Computed values

rMS-RPBEl run on Ga7N3Sb2As2 [P1] (remark: doubtful: it includes the strain energy of another functional's geometry) finished: mixing energy relative to Ga7N3As4 and Ga7N3Sb4 in the R3 structure = 17.84 meV atom⁻¹